Simulation summary

- reaction Ir(hfac)(CO)2(g) + 5 NH3(g) → Ir(s) + 2 CO2(g) + 5 HCN(g) + 5/2 H2(g) + 6 HF(g), hfac: hexafluoroacetylacetonate: r2SCAN+rVV10//rev-vdW-DF2 (remark: this method missed its lab check, putting depositions too far uphill) ZPE-uncorrected reaction energy (electronic energies only) 7.06 eV, ΔG at 200 °C with each gas at 1 bar -0.71 eV, ΔG at 300 °C with each gas at 1 bar -2.08 eV, ΔG at 400 °C with each gas at 1 bar -3.47 eV
- amorphous In-Ga-Zn oxide (In:Ga:Zn = 3:1:1), O atom (bonded to 3 In and 1 Zn; 3.36 Å from the defect) at an O vacancy holding one H (charge -1; as H on metal; the missing O was bonded to 2 In and 2 Zn; nearest metals Zn at 1.9 Å, In at 2.2 Å, In at 2.3 Å, Zn at 2.3 Å and Zn at 3.0 Å): LAK on r2SCAN geometries (remark: such values missed their lab check; a learned potential made the glass; it may ionize in a larger cell; metals trap two of the electrons, and in HSE06 such forms are almost never as stable as charge +1) ¹⁷O QCC (C_Q) 1.83 MHz
- the aqueous cleavage of the In-O bond of InF2(H2O)-OIn(OH)2(H2O) (a cluster model of In2O3) by acid hydrolysis with H3O⁺, 3 further explicit waters, etchant at 1 mol/L, hydrolysis: LC-ωPBE-D3(BJ)/SMD//B3LYP-D4 (remark: this method missed its lab check; includes the metal's uptake of water; the metal may hold too few waters; forms with a further bridge, which can be much lower, were left out) Gibbs free energy of the reactant complex relative to the separated reactants at 25 °C -91.1 kJ/mol, ΔG‡ (In–O cleavage, 25 °C, vs. separated reactants) -44.7 kJ/mol, free energy of the product complex with respect to the isolated reactants at 25 °C -67.0 kJ/mol
- gaseous In(C5Me5), name: (pentamethylcyclopentadienyl)indium: binary-encounter-Bethe (BEB) theory on G0W0 levels//ωB97X-D3(BJ) (remark: not checked against measurements) total electron ionization cross section at 8 eV 0.234 Å², total electron ionization cross section at 10 eV 1.68 Å², total electron ionization cross section at 12 eV 3.19 Å², total electron ionization cross section at 15 eV 6.56 Å², total electron ionization cross section at 20 eV 13.6 Å², total electron ionization cross section at 30 eV 23.3 Å²
- SiF₄(ads) → SiF₃(ads) + F(ads) on NbSi₂(101̄2) (Si termination, Cl precoverage 5.2 nm⁻²), in-plane cell area 1.53 nm²: harmonic transition-state theory on RPBE//rev-vdW-DF2 log10 of the reverse reaction rate per site in s⁻¹ at unit coverages and 300 °C -2.5, decadic logarithm of the reactive sticking coefficient at 300 °C in the absence of blocking by the layer -17.4
- amorphous In-Ga-Zn-O (In:Ga:Zn = 2:1:3), Zn atom (bonded to 4 O at 1.88 to 2.09 Å), pristine, quenched model 7: LAK on r2SCAN geometries (remark: such values missed their lab check; a learned potential made the glass; the sign means little, as η is near 1) nuclear quadrupole coupling constant C_Q of ⁶⁷Zn -23.8 MHz
- NO on P's site in free-standing monolayer phosphorene: r2SCAN+rVV10 favoured charge state q for EF in the middle of the gap 0.00 e
- acetic acid adsorbed on bare α-Al2O3(1-102), molecular adsorption, coverage 0.82 nm⁻²: r2SCAN+rVV10 (remark: at best metastable, as a reacted form is lower in r2SCAN+rVV10) adsorption-induced deformation energy of the surface 1.31 eV, deformation energy of the adsorbate 2.16 eV, interaction energy of the deformed adsorbate and surface -5.51 eV, non-local van der Waals contribution to the adsorption energy -0.35 eV
- amorphous InGaO_x (In/Ga = 1/5), Ga atom (bonded to 5 O; 2.40 Å from the defect) at interstitial H (charge +1; as a hydroxyl; nearest metals Ga at 2.4 Å, Ga at 2.5 Å, Ga at 2.7 Å, Ga at 2.7 Å and In at 3.5 Å): r2SCAN (remark: such values missed their lab check; a learned potential made the glass; includes a lasting rearrangement of the glass) ⁷¹Ga quadrupolar coupling constant C_Q -15.1 MHz, quadrupolar asymmetry parameter ηQ 0.56
- Si(111) with one F on each top Si atom, etch step (*Si)3SiF + Br(g) → (*Si)2SiBrF + *Si• (Br• breaking the Si-Si back bond), surface area of 1.15 nm² per cell: HSE06-D3(BJ)//r2SCAN+rVV10 with a ωB97M-V cluster correction (remark: not checked against measurements; its electronic state is in doubt; without the halogen atom's spin-orbit coupling) reaction energy with the separated reactants as the zero of energy -0.85 eV
- (001)-oriented polar orthorhombic Hf₀.₅Zr₀.₅O₂ (space group Pca2_1) between short-circuited oxygen-terminated RuO₂(100) electrodes, 8 cation planes thick, ordered alloy, rutile RuO2 strained to fit the film, abrupt single-domain model, polarization counted from cubic fluorite, with 1/2 O removed and 1/2 N added for each outermost cation at its top interface, polarized away from the top interface, at the interface that the polarization points toward: r2SCAN+rVV10 (remark: not checked against measurements; an electrode reconstructed; the film reconstructed here) height of the first electrode layer above the film's outermost cations 1.47 Å, rumpling of the electrode's first atomic plane 0.54 Å, areal Bader charge density of the nearer half of the electrode -2.44 e/nm², mean O Bader charge (outermost O sites of the film) -1.15 e, z(outermost O) − z(outermost cations) in the film (z pointing outward) 1.25 Å
- nickel on the Sc sublattice at the Σ5 (310)[001] symmetric tilt grain boundary in L1₂-ordered Al₃Sc, GB solute coverage = 1.89 atoms nm⁻²: PBEsol + Landauer transport (remark: the same calculation in r2SCAN missed its lab check on pure metals' clean boundaries; may not be converged) ΔγGB (specific resistance change from the clean GB) 0.39 fΩ m², areal resistance 2.15 fΩ m², average reflection probability R 55.6 %, conductance per area from the Landauer formula 0.2581 ×10¹⁵ S/m²